First-principles data

## Sr2GaAl7 [P-4m2, tetragonal]
r2SCAN results
nearest neighbours (Al–Al): 2.62 Å
nearest neighbours (Ga–Al): 2.66 Å
nearest neighbours (Sr–Al): 3.41 Å